Relaxed structures from a DFT study of the reaction Si3H8* → SiH3SiH2* + SiH3* on Si-terminated C54-TiSi2(111) precovered with 15.4 F per nm²

They can include metastable forms and reference structures, such as a clean host or a free molecule. Learned potentials proposed many of the starting structures, and made any amorphous part.

A slab (F21Si48Ti24), relaxed in rev-vdW-DF2 with the first 30 atoms held:
93
Lattice="11.8869 0 0 -3.2621 11.4608 0 0 0 25" pbc="T T F"
Si 0.07 2.651 6
Si 6.014 2.651 6
Si 2.945 6.471 6
Si 8.889 6.471 6
Si -0.123 10.292 6
Si 5.82 10.292 6
Si 3.042 1.896 6.934
Si 8.986 1.896 6.934
Si -0.026 5.716 6.934
Si 5.917 5.716 6.934
Si 2.849 9.536 6.934
Si 8.792 9.536 6.934
Ti 5.072 0.384 7.256
Ti 11.016 0.384 7.256
Ti 2.004 4.204 7.256
Ti 7.947 4.204 7.256
Ti -1.065 8.024 7.256
Ti 4.879 8.024 7.256
Ti -0.968 3.448 8.19
Ti 4.975 3.448 8.19
Ti 1.907 7.269 8.19
Ti 7.85 7.269 8.19
Ti -1.162 11.089 8.19
Ti 4.782 11.089 8.19
Si 1.062 1.936 8.512
Si 7.005 1.936 8.512
Si 3.937 5.757 8.512
Si 9.88 5.757 8.512
Si 0.868 9.577 8.512
Si 6.812 9.577 8.512
Si 4.019 1.178 9.432
Si 9.944 1.2 9.405
Si 0.931 5.037 9.429
Si 6.886 4.989 9.42
Si -2.135 8.822 9.417
Si 3.845 8.853 9.434
Si 5.771 7.265 9.625
Si 2.89 3.417 9.651
Si 8.847 3.448 9.703
Si -0.172 7.284 9.721
Si 2.722 11.09 9.704
Si 8.624 11.097 9.673
Si -0.041 2.708 10.598
Si 2.844 6.539 10.577
Si 8.851 6.462 10.712
Si -0.184 10.33 10.733
Si 5.761 10.283 10.72
Si 5.891 2.636 10.778
Ti 4.826 4.94 10.904
Ti 7.93 1.145 10.969
Ti 1.982 1.204 10.985
Ti 7.804 8.758 11.016
Ti -1.024 5.008 11.109
Ti 1.85 8.86 11.05
Ti 1.829 4.194 11.844
Si 6.701 6.429 11.834
Ti 4.913 0.33 11.947
Ti 10.845 0.353 11.914
Ti 4.786 7.979 11.877
Si 9.895 2.622 12.047
Ti 7.796 4.125 11.96
Ti -1.225 7.992 11.962
Si -2.173 10.423 12.055
Si 3.859 2.698 12.199
Si 3.824 10.353 12.213
Si 1.056 6.628 12.319
Si 3.482 5.807 12.832
Si 0.668 1.932 13.232
F -1.233 5.082 13.221
F 7.882 8.633 13.34
Si 7.345 1.609 13.387
Si 1.173 9.359 13.442
F 6.888 3.229 13.642
F 0.823 3.606 13.569
Si 6.315 9.152 13.636
F 6.8 10.807 13.61
F -1.992 7.163 13.732
F -2.204 10.516 13.695
F 0.751 10.985 13.696
F 4.011 2.886 13.825
F 3.913 7.153 13.767
F -0.375 8.855 13.783
F 5.846 1.057 13.851
F 8.427 4.995 13.926
F 4.082 10.414 13.877
F 0.811 6.608 13.968
Si 9.73 5.744 14.591
F 8.238 1.417 14.7
F 1.075 1.481 14.712
F 1.92 9.039 14.809
F 6.172 8.924 15.203
F -1.187 4.915 15.534
F 8.911 6.491 15.748
